First-principles data

compound & symmetry & method & sizes of the largest moments within atomic spheres (Ce) [μB] \\
\hline
CsCeBeSe4 & P21/m & HSE06 & 0.47 \\